Calculated properties

We ran DFT (PBEsol) on Pt$_2$Si$_3$ [P6$_3$/mmc, No. 194] (external pressure of 12 GPa) and found that its cell volume per atom is 15 A^3/atom.